InGa2AlS6 [R3]
functional: PBE+D3(BJ)
me*: 0.11 m0

bismuth iron aluminum oxide (Bi2FeAlO6) [No. 146]
functional: PBEsol
remark: doubtful
me*: 5.39 m0

magnesium zinc oxide (MgZn4O5) [No. 12], under biaxial strain of -0.5% in the (001) plane
functional: r2SCAN+D4
me*: 0.25 m0

GeSiS2Se2 [C2], +1% uniaxial strain along [001], other dimensions held
functional: LDA
me*: 0.50 m0

magnesium scandium tin oxide (MgSc2SnO6) [No. 44]
functional: LAK
me*: 0.44 m0

tungsten molybdenum sulfide (WMo3S8) [No. 187], ε_[11-20] = -1.5%, uniaxial
functional: r2SCAN
remark: doubtful
me*: 0.56 m0

MnBiS2Cl [No. 12], under biaxial strain of +3% in the (001) plane
functional: BLYP+U
me*: 0.42 m0

strontium lead titanium oxide (SrPbTi2O6) [No. 44], +3% [001] uniaxial strain, lateral dimensions fixed
functional: r2SCAN
me*: 0.88 m0